DFT results

tetragonal Mo₃Fe₃Al₂C₂ (P4̄m2)
functional: PBE
a-axis length: 4.002 Å
c-axis length: 7.914 Å
crystal density: 6.989 g/cc
average distance from each atom to its closest neighbor: 2.127 Å
smallest first-neighbour distance of molybdenum: 2.001 Å
maximum first-shell bond length around molybdenum: 2.071 Å

hexagonal Na₂LiSbO₄ (P6̄m2), (0001) biaxial strain, ε = +0.5%
functional: PBEsol
a-axis length: 3.620 Å
c-axis length: 9.193 Å
crystal density: 3.799 g/cc
average distance from each atom to its closest neighbor: 2.071 Å
smallest first-neighbour distance of antimony: 1.872 Å
maximum first-shell bond length around antimony: 2.090 Å

orthorhombic SiSn (Imm2), (001) biaxial strain, ε = +2.4%
functional: PBE
a-axis length: 4.350 Å
cell parameter along the b axis: 4.400 Å
c-axis length: 17.91 Å
crystal density: 4.267 g/cc
average distance from each atom to its closest neighbor: 2.596 Å
smallest first-neighbour distance of silicon: 2.498 Å

rhombohedral In₂CTe (R3̄m), under 1 GPa
functional: PBE
a-axis length: 3.676 Å
c-axis length: 21.17 Å
crystal density: 7.423 g/cc
average distance from each atom to its closest neighbor: 2.617 Å
smallest first-neighbour distance of indium: 2.441 Å
maximum first-shell bond length around indium: 2.441 Å